Calculations on Ti4Ag (I4/mmm) (constrained to the AgAl4 lattice) with r2SCAN yield a mean nearest-neighbour distance of 2.803 Å and a mean bond length between the Ti site and its 12 nearest neighbours of 2.835 Å.

With r2SCAN, we obtain for AlIn3GeO8 (Cm) (on the lattice of AlGa3GeO8) a mean nearest-neighbour distance of 1.889 Å and a mean radius of the first coordination shell around the indium site of 2.051 Å.

With r2SCAN, we obtain for Cu2HfTiGe4 (P4mm) (constrained to the TiTaCu2Ge4 lattice) a mean nearest-neighbour distance of 2.541 Å and a mean bond length between the Hf site and its 12 nearest neighbours of 2.865 Å.

Calculations on AlGaP2 (P-4m2) (+3% [100] uniaxial strain, lateral dimensions fixed) with PBEsol yield a mean nearest-neighbour distance of 2.375 Å, a min. Al–1NN distance of 2.375 Å and a largest Al–ligand distance in the first coordination shell of 2.397 Å.

Calculations on FeCsF6 (R-3m) with HSE06 (remark: doubtful: two programs disagree under PBEsol) yield a mean nearest-neighbour distance of 1.925 Å and a mean bond length between the Fe site and its 6 nearest neighbours of 1.743 Å.

With r2SCAN, we obtain for AgAlO2 (P63/mmc) (+1.12% shear strain between [11-20] and [0001]) a mean nearest-neighbour distance of 1.965 Å, a min. Ag–1NN distance of 2.110 Å and a largest Ag–ligand distance in the first coordination shell of 2.110 Å.

Calculations on Au3Cs3P2 (R-3m) (+2.25% [11-20] uniaxial strain, lateral dimensions fixed) with HSE06 yield a mean nearest-neighbour distance of 2.874 Å, a min. Au–1NN distance of 2.386 Å and a largest Au–ligand distance in the first coordination shell of 2.389 Å.

With HSE06, we obtain for Ga4InPSb4 (I-4) (constrained to the InAl4PSb4 lattice) a mean nearest-neighbour distance of 2.552 Å and a mean bond length between the Ga site and its 4 nearest neighbours of 2.604 Å.

Calculations on AlBNAs (Pmm2) (constrained to the AlBNP lattice) with r2SCAN yield a mean nearest-neighbour distance of 1.784 Å and a mean bond length between the As site and its 2 nearest neighbours of 2.058 Å.

Calculations on VAsP (C2/m) (constrained to the NbAsP lattice) with r2SCAN yield a mean nearest-neighbour distance of 2.544 Å and a mean bond length between the V site and its 9 nearest neighbours of 2.654 Å.

Calculations on ZnCdSe2 (P63mc) (constrained to the HgZnSe2 lattice) with r2SCAN yield a mean nearest-neighbour distance of 2.515 Å and a mean bond length between the Cd site and its 4 nearest neighbours of 2.630 Å.

With HSE06, we obtain for MgSiO3 post-perovskite (Cmcm) (+1.12% shear strain between [010] and [100]) a mean nearest-neighbour distance of 1.837 Å, a min. O–1NN distance of 1.788 Å and a largest O–ligand distance in the first coordination shell of 1.804 Å.

Calculations on RhMo (P2/m) (constrained to the NbRh lattice) with r2SCAN yield a mean nearest-neighbour distance of 2.758 Å and a mean bond length between the Mo site and its 12 nearest neighbours of 2.808 Å.

With r2SCAN, we obtain for ZnCdTe2 (Pmc21) (shear strain of +1.5% between the [100] and [001] directions) a mean nearest-neighbour distance of 2.695 Å, a min. Zn–1NN distance of 2.646 Å and a largest Zn–ligand distance in the first coordination shell of 2.676 Å.

With HSE06, we obtain for Cu2NaKSe2 (P-3m1) (under biaxial strain of -3% in the (0001) plane, other dimensions fixed) a mean nearest-neighbour distance of 2.628 Å, a min. Na–1NN distance of 3.065 Å and a largest Na–ligand distance in the first coordination shell of 3.106 Å.

Calculations on InGa2AlP4 (P-42m) (+1% biaxial strain in the (001) plane, other dimensions held) with r2SCAN yield a mean nearest-neighbour distance of 2.410 Å, a min. In–1NN distance of 2.527 Å and a largest In–ligand distance in the first coordination shell of 2.527 Å.

With r2SCAN, we obtain for CdSr2O3 (Immm) (constrained to the Ca2CdO3 lattice) a mean nearest-neighbour distance of 2.339 Å and a mean bond length between the Sr site and its 6 nearest neighbours of 2.406 Å.

Calculations on TaWSi2 (P-6m2) (constrained to the WMoSi2 lattice) with r2SCAN yield a mean nearest-neighbour distance of 2.489 Å and a mean bond length between the Ta site and its 6 nearest neighbours of 2.559 Å.

With r2SCAN, we obtain for InRb3P2 (Ibam) (constrained to the K3InP2 lattice) a mean nearest-neighbour distance of 2.964 Å and a mean radius of the first coordination shell around the rubidium site of 3.526 Å.

With r2SCAN, we obtain for InAl3Si2O10 (Pnn2) (constrained to the Al3GaSi2O10 lattice) a mean nearest-neighbour distance of 1.700 Å and a mean bond length between the In site and its 6 nearest neighbours of 2.082 Å.

Calculations on HgBa4 (I4/m) (constrained to the Ba4Zn lattice) with r2SCAN yield a mean nearest-neighbour distance of 3.533 Å and a mean bond length between the Hg site and its 8 nearest neighbours of 3.533 Å.

With HSE06, we obtain for cuprous nitride (Pm-3m) (+3% [111] uniaxial strain, lateral dimensions fixed) a mean nearest-neighbour distance of 1.928 Å, a min. N–1NN distance of 1.928 Å and a largest N–ligand distance in the first coordination shell of 1.928 Å.

Calculations on TiTaC (Cm) (constrained to the TaVC lattice) with r2SCAN yield a mean nearest-neighbour distance of 2.077 Å and a mean bond length between the Ti site and its 3 nearest neighbours of 2.086 Å.

With PBEsol, we obtain for AlPtIrTa (R3m) (constrained to the TaIrCoAl lattice) a mean nearest-neighbour distance of 2.630 Å and a mean bond length between the Pt site and its 8 nearest neighbours of 2.633 Å.

Calculations on Ga3Cu2La (P6/mmm) (under biaxial strain of +1.6% in the (10-10) plane, other dimensions fixed) with r2SCAN yield a mean nearest-neighbour distance of 2.692 Å, a min. Cu–1NN distance of 2.592 Å and a largest Cu–ligand distance in the first coordination shell of 2.619 Å.

Calculations on Zr2VMo2 (R-3m) (on the lattice of Ti2VMo2) with r2SCAN yield a mean nearest-neighbour distance of 2.651 Å and a mean bond length between the Zr site and its 14 nearest neighbours of 2.902 Å.

Calculations on TiNb2SiC4 (P3m1) (shear strain of +3% between the [1-100] and [0001] directions) with r2SCAN yield a mean nearest-neighbour distance of 1.995 Å, a min. Nb–1NN distance of 2.058 Å and a largest Nb–ligand distance in the first coordination shell of 2.087 Å.

With HSE06+D3, we obtain for O1-nickel(IV) oxide (shear strain of +1.5% between the [11-20] and [0001] directions) a mean nearest-neighbour distance of 1.846 Å, a min. O–1NN distance of 1.846 Å and a largest O–ligand distance in the first coordination shell of 1.847 Å.

Calculations on Pb4SSe2Te (P4/mmm) (under biaxial strain of +1% in the (001) plane, other dimensions fixed) with r2SCAN yield a mean nearest-neighbour distance of 3.040 Å, a min. Te–1NN distance of 3.150 Å and a largest Te–ligand distance in the first coordination shell of 3.272 Å.

Calculations on Zr3AlC (Pm-3m) (on the lattice of Ti3AlC) with r2SCAN yield a mean nearest-neighbour distance of 2.256 Å and a mean bond length between the Zr site and its 2 nearest neighbours of 2.084 Å.

With HSE06, we obtain for Sc4HgAs4Se (R3m) (+3% [11-20] uniaxial strain, lateral dimensions fixed) a mean nearest-neighbour distance of 2.630 Å, a min. Se–1NN distance of 2.585 Å and a largest Se–ligand distance in the first coordination shell of 2.795 Å.

With r2SCAN, we obtain for NiHf5 (P4/mmm) (constrained to the Hf5Pd lattice) a mean nearest-neighbour distance of 2.974 Å and a mean bond length between the Ni site and its 12 nearest neighbours of 2.916 Å.